When Co1 Fe2 S3 (Pmmn, No. 59) is calculated with r²SCAN, the formation energy is -0.50 eV per atom.